DFT results

The reaction O-H* + O-AlMe(OiPr)* → (O)2Al(OiPr)* + CH4 (later ligand exchange; following O-H* + AlMe2(OiPr) → O-AlMe(OiPr)* + CH4; the grafted Al is bonded to one O and one OH of the surface) on amorphous Ta$_2$O$_5$ with 4.7 OH/nm² (surface supercell of 1.27 nm²) was studied in rev-vdW-DF2//r2SCAN+rVV10 (remark: not checked against measurements; may be largely strain; one patch of a glass that a learned potential made), where its reaction energy ΔE$_r$ to the isolated products equals -0.35 eV, its ΔE$_{rxn}$ (adsorbed products, before desorption) equals -0.52 eV and its energy required to desorb the gaseous product equals 0.17 eV.

Within optB88-vdW//rev-vdW-DF2, the step SiI$_2$OH* → SiI$_2$* + OH* on the tetragonal polymorph of MoSi$_2$, (110) facet, Mo/Si-terminated (remark: not checked against measurements) is found to have a reaction energy with each species adsorbed separately of 0.55 eV.